Simulation summary

r²SCAN+rVV10 run on Si0.5Ge0.5(100)-(2×1), with one F on each dimer atom, etch step H(g) → H (on its neighbour Si), with the surface's Ge-Si parted (the first reaction of H• near the Ge-Si back bond of (*Si)2(*SiF)GeF), near the site: one Si atom starts bonded to Si at 2.35, Ge at 2.39, Ge at 2.40, Ge at 2.40 Å, 1.22 nm² cell (remark: this method missed its lab check on barriers; another bond may react more easily; no saddle was found; one random arrangement of the alloy; semilocal DFT tends to lower or remove radicals' barriers) finished: ΔE‡ relative to the initial state = 0.00 eV
rev-vdW-DF2 on r²SCAN+rVV10 geometries run on amorphous Y2O3, reaction Y-O + H2 → Y-H + H-O of one molecule with one Y-O bond, at one 2.29 Å bond picked for a low transition state, with the attacked Y bonded to 6 O, and the leaving O to 3 Y at angles of 104° and 151° to the bond (remark: barely checked against measurements; a learned potential made the glass; probably about 0.2 eV too low, to judge by coupled cluster on molecules; the search is unsure in glasses with a metal; includes the molecule's move from another atom, where it may react more easily; next to no barrier is left with zero-point energy; the attacked bond doesn't fully break) finished: barrier height from the molecule's lowest-energy configuration adjacent to the bond = 0.05 eV
HSE06-D3(BJ)//r²SCAN+rVV10 run on amorphous SiO₂ surface with 4.1 OH groups per square nanometer, reaction O-H* + O-Sn(iPr)(NMe2)2* → (O)2Sn(iPr)(NMe2)* + HNMe2 (later ligand exchange; following O-H* + Sn(iPr)(NMe2)3 → O-Sn(iPr)(NMe2)2* + HNMe2; the grafted Sn is bonded to one O of the surface), calculated in a cell of 1.45 square nanometers (remark: r2SCAN+rVV10 missed its lab check on barriers; may be largely strain; one patch of a glass that a learned potential made) finished: barrier height ΔE‡ = 0.29 eV, transition-state energy relative to the adsorbed products = 0.39 eV, overall barrier height including desorption, max(E_j − E_i) over all states i and later states j = 0.67 eV
RPBE//r²SCAN+rVV10 run on Si(100)-(2×1) with a monolayer of hydrogen (one H on every dimerized Si), reaction Si-H* + AlCl3 → Si-Cl* + AlHCl2 (ligand's swap with surface hydrogen), calculated in a cell of 1.18 square nanometers (remark: not checked against measurements) finished: E_act (adsorbed reactants → TS) = 0.86 eV, transition-state energy relative to the separated reactants = 0.98 eV, transition-state energy relative to the adsorbed products = 0.22 eV, overall barrier height including desorption, max(E_j − E_i) over all states i and later states j = 0.98 eV
rev-vdW-DF2//r²SCAN+rVV10 run on H-Ge(111) surface with each top Ge atom singly terminated, etch step (*Ge)Ge(OH)3 + H2O(g) → *GeH + Ge(OH)4(g) (H2O breaking the last Ge-Ge back bond), computational cell spanning 1.25 nm² in the surface plane (remark: r2SCAN+rVV10 missed its lab check on barriers) finished: E_act (adsorbed reactants → TS) = 1.73 eV, transition-state energy relative to the separated reactants = 1.25 eV, transition-state energy relative to the adsorbed products = 1.02 eV
RPBE//r²SCAN+rVV10 run on H-covered InN(000-1) surface, reaction CH3(g) + H* → CH4(g) (abstraction by a radical) at a surface N atom, H on 3 of every 4 surface atoms, 1.30 nm² slab cell (remark: r2SCAN+rVV10 missed its lab check on barriers) finished: barrier height referenced to the adsorbed state = 0.39 eV, transition-state energy relative to the separated reactants = 0.39 eV, barrier for the back reaction of the adsorbed products = 0.44 eV
HSE06-D3(BJ)//r²SCAN+rVV10 with a CCSD(T) cluster correction run on (0001) face of beta-Si₃N₄ carrying 6.0 NH₂ and 6.0 NH groups per square nanometer, etch step (*N)2(*NH)SiF + HF(g) + H2O(g) → (*N)2SiF2···*NH2 + H2O(g) (HF adding across the Si-N back bond (to *NH), with H2O as the proton's relay; biaxially strained by -4%), computational cell spanning 1.38 nm² in the surface plane (remark: r2SCAN+rVV10 missed its lab check on barriers; other bonds change too) finished: E_act (adsorbed reactants → TS) = 1.75 eV, transition-state energy relative to the separated reactants = 0.42 eV, E_a,rev (from an intermediate) = 0.92 eV, maximum energy increase from any state to any later state along the reaction path, counting desorption = 1.77 eV